| formula | space group | system | functional | remark | result |
|---|---|---|---|---|---|
| cubic LuNi4Ag (1 1 1) surface | F-43m | - | r²SCAN | on the Ni side of (111), nearest to Ni | dissociation barrier of adsorbed NH3 (r2SCAN) 0.64 eV; r²SCAN barrier height Eb for dissociative chemisorption of gaseous NH3 0.04 eV; DFT-r2SCAN energy of side-by-side NH3 dissociation products -1.34 eV; r2SCAN TS energy for NH3 dissociation relative to the gas-phase molecule and clean surface 0.04 eV |
| monoclinic WMo2GaSi5 | C2 | - | r²SCAN | - | volumetric mass density 7.94 g/cc; cohesive energy Ec 5.39 eV/atom; density of states at the Fermi energy 0.264 per eV per atom |
| Ta12Nb3Hg3N7 | P-31m | - | r²SCAN | - | atomic volume 14.4 A^3/atom |
| monoclinic NiSc6S5 | C2/m | - | r²SCAN | - | volumetric mass density 3.79 g/cc; formation energy ΔEcp relative to the most competing phases 12 meV/atom; cohesive energy Ec 5.47 eV/atom; density of states at the Fermi energy 0.28 per eV per atom |
| Ni2In-type MnPtGa | - | - | r²SCAN | - | formation enthalpy -0.66 eV/atom |
| monoclinic KTi2Si4O12 | C2/m | - | r²SCAN | - | formation enthalpy -3.04 eV/atom |
| trigonal CsZr5N6 | P-3m1 | - | r2SCAN+rVV10 | - | volumetric mass density 6.80 g/cc; formation energy ΔEcp relative to the most competing phases 22 meV/atom; cohesive energy Ec 6.71 eV/atom; density of states at the Fermi energy 0.24 per eV per atom |
| CaNiSb2 | I-42d | (110) surface, no spin | r2SCAN+rVV10 | - | work function 3.98 eV |
| V-phase Sc2AlSi2 | - | - | r²SCAN | - | modulus of rigidity (G) 80 GPa; Young modulus 193 GPa |
| tetragonal BaNiGeO | P4/nmm | - | r2SCAN+rVV10 | - | bulk modulus B0 98 GPa |
| KAc2GaSe5 | I4/mcm | - | HSE06 | - | calculated VBM–CBM gap 1.70 eV |
| tetragonal Mo3Pd2 | I4/mmm | - | r²SCAN | - | volumetric mass density 10.88 g/cc; formation energy ΔEcp relative to the most competing phases 92 meV/atom; cohesive energy Ec 4.96 eV/atom; density of states at the Fermi energy 0.72 per eV per atom |